Ba2Mn(OH)6 [P2_1/c]; r2SCAN+U; density 4.35 g/cm³; energy above competing phases -20 meV/atom
MgZnSnO4 [Imma]; the Bethe-Salpeter equation (on r2SCAN's bands); binding energy of the lowest singlet exciton by the Bethe-Salpeter equation 0.276 eV; height of the lowest singlet exciton above the lowest triplet 26.7 meV; best-polarised oscillator strength of the first bright exciton 1.2 per nm³; total oscillator strength of the first bright exciton 0.41 per nm³; separation of the lowest singlet from the first that isn't dark 0.000 meV; height of the first bright exciton above the lowest singlet 0.000 meV